Computed values

| Compound | Symmetry | Functional | Result |
|---|---|---|---|
| Ti6CO2 | Pnnm | DFT-r2SCAN | ρλ figure of merit along the worst transport axis 34.4 ×10⁻¹⁶ Ω m² |
| intermetallic Mg6NiPd5 | Cmmm | DFT-r2SCAN | ρλ figure of merit along the worst transport axis 13.8 ×10⁻¹⁶ Ω m² |
| intermetallic CoSn4Bi | C2/c | DFT-r2SCAN | ρλ figure of merit along the worst transport axis 31.2 ×10⁻¹⁶ Ω m²; spin polarisation of the current 30 % |
| Sc5Ga2Bi2 | Cmce | DFT-r2SCAN | ρλ figure of merit along the worst transport axis 196 ×10⁻¹⁶ Ω m²; spin polarisation of the current 55 % |
| Sr3LaZn4 | P4/mmm | DFT-r2SCAN | ρλ figure of merit along the worst transport axis 34.7 ×10⁻¹⁶ Ω m²; spin polarisation of the current -7 % |
| Ta5WMn4 | P4/mmm | DFT-r2SCAN | ρλ figure of merit along the worst transport axis 23.3 ×10⁻¹⁶ Ω m² |
| Ba2Au3GaGe4 (barium gold gallium germanide) | P-4m2 | DFT-r2SCAN | ρλ figure of merit along the worst transport axis 52.7 ×10⁻¹⁶ Ω m² |
| Ru3Al2Ge (ruthenium aluminum germanide) | Cmmm | DFT-r2SCAN | ρλ figure of merit along the worst transport axis 11.1 ×10⁻¹⁶ Ω m² |
| Y2V4Fe3C3 (yttrium vanadium iron carbide) | C2/c | DFT-r2SCAN | ρλ figure of merit along the worst transport axis 36.0 ×10⁻¹⁶ Ω m²; spin polarisation of the current 28 % |
| intermetallic Sc2RhAl | P4/mmm | DFT-r2SCAN | ρλ figure of merit along the worst transport axis 14.2 ×10⁻¹⁶ Ω m² |
| Zr8Ag | I4/mmm | DFT-r2SCAN | ρλ figure of merit along the worst transport axis 17.2 ×10⁻¹⁶ Ω m² |
| Sc4GaSnN2 (scandium gallium tin nitride) | P-6m2 | DFT-r2SCAN | ρλ figure of merit along the worst transport axis 63.4 ×10⁻¹⁶ Ω m² |